With r2SCAN meta-GGA, we obtain for tetragonal Sc₆InSn (space group P4/mmm) a log moment slope with log volume of 0.23 and a hydrostatic bulk modulus of 67.6 GPa.
Calculations on tetragonal PrFeGe₃ (space group I4mm) with r2SCAN meta-GGA (remark: 4f moments left out) yield a log moment slope with log volume of 3.48 and a hydrostatic bulk modulus of 85.1 GPa.
Calculations on orthorhombic VMn₅Ru₆ (space group Cmmm) with r2SCAN meta-GGA yield a log moment slope with log volume of 1.00 and a hydrostatic bulk modulus of 213 GPa.
With r2SCAN meta-GGA, we obtain for monoclinic V₆Al₂Sn (space group C2/m) a log moment slope with log volume of 6.44 and a hydrostatic bulk modulus of 108 GPa.
Calculations on cubic HfFeRuSn (space group F-43m) with r2SCAN meta-GGA yield a log moment slope with log volume of 6.99 and a hydrostatic bulk modulus of 175 GPa.
With r2SCAN meta-GGA, we obtain for monoclinic La₃Y₂Co₂ (space group C2/m) a log moment slope with log volume of 1.68 and a hydrostatic bulk modulus of 36.2 GPa.
With r2SCAN meta-GGA, we obtain for Fe3Ir4Al8 (space group Pm-3m) a log moment slope with log volume of 13.7 and a hydrostatic bulk modulus of 172 GPa.
Calculations on trigonal V₃Ni₄Ga₂ (space group P-3m1) with r2SCAN meta-GGA yield a log moment slope with log volume of 1.74 and a hydrostatic bulk modulus of 196 GPa.